Simulation summary

1. α-cristobalite SiO2(101) with a single-silanol density of 4.9 nm⁻², band of the bend of OH bonded to Ta (one mode per cell) at the reacting site after the step Ta-O-H* + HfCl4 → Ta-O-HfCl3* + HCl (earlier: TaCl5 binds at O-H and loses Cl as HCl, then H2O replaces the grafted group's Cl with OH, releasing HCl (four times)), 1.6 nm² cell: rev-vdW-DF2 (remark: not checked against measurements; the product may have lower forms) infrared intensity I⊥ (per cell, field perpendicular to the surface plane) 39 km/mol